Crystal & Symmetry & Case & Method & Remark & Result \\
\hline
SiC & P63mc & P on C's site at the C core of the basal 90° Shockley partial, 4H polytype, Burgers vector 1/3⟨1-100⟩, line along ⟨11-20⟩, glide plane (0001), core structure: glide set, with the single-period reconstruction, one defect per 12.3 Å of line & r2SCAN meta-GGA & this method missed its lab check in Si; the clean core has a lower form, which was corrected for; the core shifts or is rebuilt, so it depends on the defects' spacing & binding energy to the dislocation (positive = attractive) at a Fermi level 0.51 eV above the VBM 1.76 eV; binding energy to the dislocation (positive = attractive) at a Fermi level 2.07 eV above the VBM 2.38 eV \\
Si & Fd-3m & Ir on Si's site at the perfect screw dislocation, Burgers vector 1/2⟨110⟩, line along ⟨110⟩, core structure: glide set, reconstructed with a double period, one defect per 15.4 Å of line & HSE06 on r²SCAN geometries & the same calculation in r2SCAN missed its lab check & E$_{b}$ to the dislocation (E$_{b}$ > 0 attractive), E$_{F}$ at midgap, q$_{core}$ = -1, q$_{bulk}$ = +1 0.98 eV; binding energy to the dislocation in charge state 0 (positive = attractive) 0.71 eV; binding energy to the dislocation in charge state -1 (positive = attractive) 1.36 eV \\